{"compound": "Ga8Sb7P", "space_group": "P3m1", "method": "vdW-DF2", "mixing energy relative to GaP and GaSb in the P63mc structure [meV per atom]": 23.44}
{"compound": "Ga2SbP", "space_group": "Pmc2_1", "method": "DFT-HSE06", "mixing energy relative to GaP and GaSb in the P63mc structure [meV per atom]": 50.87}
{"compound": "Ga4SbP3", "space_group": "P63mc", "method": "DFT (LDA)", "remark": "doubtful: it includes the strain energy of another functional's geometry", "mixing energy relative to GaP and GaSb in the P63mc structure [meV per atom]": 33.42}